{"formula": "SnMoSe4", "sg": "P-3m1", "xc": "rev-vdW-DF2", "unit cell dimension a [angstrom]": 3.530, "c [angstrom]": 25.30, "density ρ [g/cc]": 6.454, "mean NN distance [angstrom]": 2.660}
{"formula": "monoclinic ordered WSe1.75Te0.25", "sg": "Cm", "case": "+1.2% biaxial strain parallel to (100)", "xc": "PBE+D3(BJ)", "unit cell dimension a [angstrom]": 26.44, "cell length b [angstrom]": 3.347, "c [angstrom]": 5.791, "density ρ [g/cc]": 9.403, "mean NN distance [angstrom]": 2.558, "distance from tellurium to the closest atom in its first coordination shell [angstrom]": 2.714}
{"formula": "orthorhombic HfLi2PbSe4", "sg": "Pmm2", "xc": "PBEsol", "unit cell dimension a [angstrom]": 3.887, "cell length b [angstrom]": 5.400, "c [angstrom]": 8.709, "density ρ [g/cc]": 6.500, "mean NN distance [angstrom]": 2.689, "distance from selenium to the closest atom in its first coordination shell [angstrom]": 2.624}
{"formula": "orthorhombic ordered W0.5Mo0.5O3", "sg": "Pmc21", "xc": "rVV10", "unit cell dimension a [angstrom]": 3.746, "cell length b [angstrom]": 3.875, "c [angstrom]": 14.19, "density ρ [g/cc]": 6.060, "mean NN distance [angstrom]": 1.791, "distance from molybdenum to the closest atom in its first coordination shell [angstrom]": 1.686}
{"formula": "Mg4TeSe3", "sg": "R3m", "xc": "PBE", "unit cell dimension a [angstrom]": 4.326, "c [angstrom]": 42.48, "density ρ [g/cc]": 3.340, "mean NN distance [angstrom]": 2.618, "distance from selenium to the closest atom in its first coordination shell [angstrom]": 2.595, "distance from selenium to the furthest atom in its first coordination sphere [angstrom]": 2.627}
{"formula": "tetragonal Cu2NNi2", "sg": "P4/mmm", "case": "+1.6% strain applied along the [110] axis", "xc": "PBEsol", "unit cell dimension a [angstrom]": 3.784, "c [angstrom]": 3.633, "density ρ [g/cc]": 8.255, "mean NN distance [angstrom]": 2.008, "distance from nickel to the closest atom in its first coordination shell [angstrom]": 1.816, "distance from nickel to the furthest atom in its first coordination sphere [angstrom]": 2.709}
{"formula": "orthorhombic ordered W0.5Mo0.5Se2", "sg": "Pmmn", "case": "-3% strain applied along the [001] axis", "xc": "PBE+D3(BJ)", "unit cell dimension a [angstrom]": 3.300, "cell length b [angstrom]": 12.81, "c [angstrom]": 5.510, "density ρ [g/cc]": 8.490, "mean NN distance [angstrom]": 2.508, "distance from tungsten to the closest atom in its first coordination shell [angstrom]": 2.508}
{"formula": "InGa3N3Sb", "sg": "P3m1", "case": "-2.4% biaxial strain in the (0001) plane", "xc": "rVV10", "unit cell dimension a [angstrom]": 3.168, "c [angstrom]": 14.71, "density ρ [g/cc]": 6.336, "mean NN distance [angstrom]": 2.091, "distance from indium to the closest atom in its first coordination shell [angstrom]": 2.262, "distance from indium to the furthest atom in its first coordination sphere [angstrom]": 2.262}
{"formula": "layered perovskite K2La2O10Ti3", "case": "+0.8% biaxial strain parallel to (110)", "xc": "PBE", "unit cell dimension a [angstrom]": 3.916, "c [angstrom]": 30.29, "density ρ [g/cc]": 4.715, "mean NN distance [angstrom]": 2.084, "distance from titanium to the closest atom in its first coordination shell [angstrom]": 1.763, "distance from titanium to the furthest atom in its first coordination sphere [angstrom]": 1.958, "observed": "unstrained K2La2O10Ti3 (Ruddlesden-Popper type, I4/mmm): a = 3.877, c = 29.824 Å"}
{"formula": "orthorhombic tantalum(V) oxide", "sg": "Cmmm", "case": "+0.8% strain applied along the [010] axis", "xc": "PBEsol", "unit cell dimension a [angstrom]": 3.831, "cell length b [angstrom]": 13.12, "c [angstrom]": 3.868, "density ρ [g/cc]": 7.549, "mean NN distance [angstrom]": 1.939, "distance from oxygen to the closest atom in its first coordination shell [angstrom]": 1.910, "observed": "unstrained Ta2O5 (phase not stated): density 8.2 g/cm³ (printed as specific gravity)"}
{"formula": "TaTi3Si3Ge", "sg": "Pmm2", "case": "+1.2% biaxial strain in the (001) plane", "xc": "PBEsol", "unit cell dimension a [angstrom]": 3.619, "cell length b [angstrom]": 4.474, "c [angstrom]": 7.421, "density ρ [g/cc]": 6.654, "mean NN distance [angstrom]": 2.574, "distance from silicon to the closest atom in its first coordination shell [angstrom]": 2.552}
{"formula": "hexagonal silicon dioxide", "sg": "P6222", "case": "under 5 GPa", "xc": "PBE", "unit cell dimension a [angstrom]": 5.056, "c [angstrom]": 5.572, "density ρ [g/cc]": 2.426, "mean NN distance [angstrom]": 1.619, "distance from oxygen to the closest atom in its first coordination shell [angstrom]": 1.619, "distance from oxygen to the furthest atom in its first coordination sphere [angstrom]": 1.619, "observed": "SiO2 (β-quartz, P6222) at ambient pressure: density 2.533 g/cm³; SiO2 (β-quartz, P6422) at ambient pressure: a = 5, c = 5.46 Å"}
{"formula": "monoclinic I2N2Pd3Y", "sg": "Cc", "case": "-1.5% biaxial strain parallel to (001)", "xc": "PBE", "unit cell dimension a [angstrom]": 10.93, "cell length b [angstrom]": 11.38, "c [angstrom]": 5.970, "density ρ [g/cc]": 6.283, "mean NN distance [angstrom]": 2.203, "distance from yttrium to the closest atom in its first coordination shell [angstrom]": 2.243}
{"formula": "PbSe3Sn", "case": "two-dimensional crystal", "xc": "rev-vdW-DF2", "unit cell dimension a [angstrom]": 3.991, "mean NN distance [angstrom]": 2.792, "thickness d from the bottommost to the topmost atom [angstrom]": 7.267, "distance from selenium to the closest atom in its first coordination shell [angstrom]": 2.772, "distance from selenium to the furthest atom in its first coordination sphere [angstrom]": 2.812}
{"formula": "orthorhombic CoLa2PdSi4", "sg": "Amm2", "case": "under 4 GPa", "xc": "PBEsol", "unit cell dimension a [angstrom]": 6.444, "cell length b [angstrom]": 3.898, "c [angstrom]": 11.29, "density ρ [g/cc]": 6.506, "mean NN distance [angstrom]": 2.499, "distance from palladium to the closest atom in its first coordination shell [angstrom]": 2.420}
{"formula": "monoclinic GaInN6Sc4", "sg": "Pm", "xc": "PBEsol", "unit cell dimension a [angstrom]": 5.451, "cell length b [angstrom]": 3.168, "c [angstrom]": 7.731, "density ρ [g/cc]": 5.579, "mean NN distance [angstrom]": 2.197, "angle β between the conventional lattice vectors a and c [deg]": 90.96}
{"formula": "Sn2Al", "sg": "I4/mmm", "case": "-3% uniaxial strain along [110]", "xc": "PBE", "unit cell dimension a [angstrom]": 3.418, "c [angstrom]": 12.62, "density ρ [g/cc]": 5.973, "mean NN distance [angstrom]": 3.001, "distance from tin to the closest atom in its first coordination shell [angstrom]": 3.001, "distance from tin to the furthest atom in its first coordination sphere [angstrom]": 3.139}
{"formula": "tetragonal Al2CoRu", "sg": "P4/mmm", "xc": "PBEsol", "unit cell dimension a [angstrom]": 2.914, "c [angstrom]": 5.793, "density ρ [g/cc]": 7.226, "mean NN distance [angstrom]": 2.505, "distance from ruthenium to the closest atom in its first coordination shell [angstrom]": 2.545, "distance from ruthenium to the furthest atom in its first coordination sphere [angstrom]": 2.545}
{"formula": "hexagonal molybdenum mononitride", "sg": "P63mc", "case": "under 8 GPa", "xc": "PBE", "unit cell dimension a [angstrom]": 2.916, "c [angstrom]": 6.245, "density ρ [g/cc]": 7.943, "mean NN distance [angstrom]": 1.969, "mean distance between the molybdenum site and the 4 closest atoms [angstrom]": 2.023, "observed": "MoN (hexagonal) at ambient pressure: density 9.2 g/cm³ (298 K)"}
{"formula": "rhombohedral AgCuPdSn", "sg": "R3m", "case": "under 9 GPa", "xc": "r2SCAN", "unit cell dimension a [angstrom]": 4.420, "c [angstrom]": 21.73, "density ρ [g/cc]": 10.75, "mean NN distance [angstrom]": 2.616, "distance from silver to the closest atom in its first coordination shell [angstrom]": 2.560, "distance from silver to the furthest atom in its first coordination sphere [angstrom]": 3.318}
{"formula": "monoclinic Fe2Ni", "sg": "C2/m", "case": "-0.5% biaxial strain parallel to (001)", "xc": "PBEsol", "unit cell dimension a [angstrom]": 12.87, "cell length b [angstrom]": 2.435, "c [angstrom]": 4.353, "density ρ [g/cc]": 8.728, "mean NN distance [angstrom]": 2.435, "distance from iron to the closest atom in its first coordination shell [angstrom]": 2.435}
{"formula": "zinc-blende Sn0.5Ge0.5", "case": "under 6 GPa", "xc": "PBE", "unit cell dimension a [angstrom]": 6.006, "density ρ [g/cc]": 5.867, "mean NN distance [angstrom]": 2.601, "minimum distance from Sn to any other atom [angstrom]": 2.601}
{"formula": "orthorhombic NbSi4Ti", "sg": "Amm2", "case": "-3% strain applied along the [001] axis", "xc": "PBEsol", "unit cell dimension a [angstrom]": 3.602, "cell length b [angstrom]": 3.547, "c [angstrom]": 13.17, "density ρ [g/cc]": 4.996, "mean NN distance [angstrom]": 2.509, "distance from titanium to the closest atom in its first coordination shell [angstrom]": 2.570}
{"formula": "AgIn2Au", "sg": "Cmmm", "xc": "LDA", "unit cell dimension a [angstrom]": 3.000, "cell length b [angstrom]": 5.713, "c [angstrom]": 9.351, "density ρ [g/cc]": 11.07, "mean NN distance [angstrom]": 2.775}
{"formula": "monoclinic Li2Ni2O6Se", "sg": "C2/m", "xc": "PBE+U", "unit cell dimension a [angstrom]": 5.144, "cell length b [angstrom]": 8.774, "c [angstrom]": 5.128, "angle β between the conventional lattice vectors a and c [deg]": 106.9}
{"formula": "trigonal Ge3SiSn2", "sg": "P3m1", "case": "-1% biaxial strain parallel to (0001)", "xc": "PBEsol", "unit cell dimension a [angstrom]": 4.146, "c [angstrom]": 10.34, "density ρ [g/cc]": 5.215, "mean NN distance [angstrom]": 2.508, "distance from tin to the closest atom in its first coordination shell [angstrom]": 2.584, "distance from tin to the furthest atom in its first coordination sphere [angstrom]": 2.649}
{"formula": "monoclinic ordered Sn0.25Si0.25Ge0.5", "sg": "Cm", "xc": "PBEsol", "unit cell dimension a [angstrom]": 13.61, "cell length b [angstrom]": 4.121, "c [angstrom]": 11.68, "density ρ [g/cc]": 4.904, "mean NN distance [angstrom]": 2.480, "angle β between the conventional lattice vectors a and c [deg]": 115.1}
{"formula": "HfWO5", "sg": "I4mm", "xc": "r2SCAN", "unit cell dimension a [angstrom]": 5.288, "c [angstrom]": 9.597, "density ρ [g/cc]": 5.473, "mean NN distance [angstrom]": 1.867}
{"formula": "monoclinic ordered NbAs0.5P0.5", "sg": "Cc", "xc": "r2SCAN", "unit cell dimension a [angstrom]": 9.611, "cell length b [angstrom]": 9.611, "c [angstrom]": 6.274, "density ρ [g/cc]": 7.237, "mean NN distance [angstrom]": 2.558, "angle β between the conventional lattice vectors a and c [deg]": 112.5}
{"formula": "tetragonal ordered ZnS0.5Se0.5", "sg": "P-4m2", "xc": "r2SCAN", "unit cell dimension a [angstrom]": 3.904, "c [angstrom]": 5.532, "density ρ [g/cc]": 4.761, "mean NN distance [angstrom]": 2.373, "distance from selenium to the closest atom in its first coordination shell [angstrom]": 2.434, "distance from selenium to the furthest atom in its first coordination sphere [angstrom]": 2.434}
{"formula": "rutile germanium oxide", "case": "under 5 GPa", "xc": "PBEsol", "unit cell dimension a [angstrom]": 4.388, "c [angstrom]": 2.877, "density ρ [g/cc]": 6.274, "mean NN distance [angstrom]": 1.878, "distance from oxygen to the closest atom in its first coordination shell [angstrom]": 1.878, "distance from oxygen to the furthest atom in its first coordination sphere [angstrom]": 1.896, "observed": "GeO2 (rutile, P42/mnm) at ambient pressure: a = 4.39, c = 2.86 Å; GeO2 (tetragonal, P42/mnm) at ambient pressure: density 6.239 g/cm³ (298 K)"}
{"formula": "trigonal ordered Cd0.25Zn0.75S", "sg": "P3m1", "case": "-1.2% strain applied along the [1-100] axis", "xc": "PBEsol", "unit cell dimension a [angstrom]": 3.825, "c [angstrom]": 12.77, "density ρ [g/cc]": 4.445, "mean NN distance [angstrom]": 2.336, "distance from sulfur to the closest atom in its first coordination shell [angstrom]": 2.306, "distance from sulfur to the furthest atom in its first coordination sphere [angstrom]": 2.502}